Simulation summary

bare Ir(111), surface Ir atom (bonded to H and 9 Ir, and to Si of the adsorbate; 0.1 Å above the adsorbate-free surface's top heavy atom; one of 2 alike) beside reacted SiH2(NEt2)2 (split into C8H20N2Si (on Ir) and 2 × H (on Ir)), coverage 0.63 per nm² by r2SCAN on r2SCAN+rVV10 geometries (remark: other products may be lower) => Bader charge of Ir (ground state) -0.49 e, Bader charge of Ir (with the core hole, counting its charge) -0.58 e, range of the initial-state Ir 4f7/2 shifts over the like atoms (highest less lowest) 0.18 eV